Calculated properties

## Ca1 Rh2 V1 in P4/mmm
r²SCAN with spin–orbit coupling results
Ca orbital moment for magnetization along the c axis: 0.000 μB
V orbital moment for magnetization along the c axis: -0.020 μB
orbital moment of Ca for a-axis magnetisation: -0.002 μB
orbital moment of V for a-axis magnetisation: 0.015 μB